Simulation summary

At the DFT (LDA) level, MgSc2HfO6 (R3) (remark: doubtful: it includes the strain energy of another functional's geometry) shows an E_f of -3.75 eV per atom.

At the DFT (r2SCAN) level, CaMg2Pd2 (#139) shows a DOS near EF (about ±0.4 eV) of 0.355 states/eV per atom and a maximum zone-centre phonon frequency ω_max of the modelled cell of 326.8 cm-1.

At the DFT-PBEsol level, Ta3RhPt2 (P4/mmm) (remark: without LO-TO splitting) shows a highest phonon wavenumber at q = 0 (without LO–TO splitting) of 210 cm-1.

At the rVV10 level, ZrSnSe4 (C2/m) shows a DOS near EF (about ±0.2 eV) of 0.319 states/eV per atom, a VRH shear modulus G of 14.86 GPa, a Young's modulus (Voigt–Reuss–Hill average) of 39.02 GPa and an isotropic Poisson ratio (VRH) of 0.313.